When tetragonal NaScO<sub>2</sub> (I4<sub>1</sub>/amd) is calculated with HSE06, the calculated smallest direct gap is 5.330 eV.
When orthorhombic Pb<sub>3</sub>CdTe<sub>4</sub> (Imma) is calculated with PBEsol, the volume is 31.9 Å³ per atom.
When monoclinic GeSi<sub>3</sub>O<sub>8</sub> (P2/m) (-3.6% axial strain in the [100] direction) is calculated with GW (G0W0 from PBE), the calculated band gap is 6.20 eV.
We ran PBEsol on orthorhombic Ti<sub>4</sub>CN<sub>3</sub> (Cmmm) (ε<sub>biax</sub> = -0.8% in the (010) plane) and found that its longest distance from C to its first shell of neighbours is 2.100 Å and its strain normal to the (010) plane is 0.318 %.
When orthorhombic LiNbSO (Pmm2) is calculated with MACE-MPA-0 (machine-learned potential), the formation energy is -1.55 eV per atom.
When Ba2SrSi6N2O12 (P3) is calculated with PBE, the hole mass (harmonic mean over directions) is 2.023 m_e.
We ran PBEsol on a nanosheet of WSSe (under an in-plane biaxial strain of -1.6%) (remark: without LO-TO splitting) and found that its highest zone-center phonon is 425 cm⁻¹.
We ran PET-MAD-S 1.6 (machine-learned potential) on monoclinic Lu<sub>4</sub>Ag<sub>2</sub>LiCuS<sub>8</sub> (Cm) (ε<sub>biax</sub> = -2.25% in the (001) plane) and found that its volume is 20.6 Å³ per atom.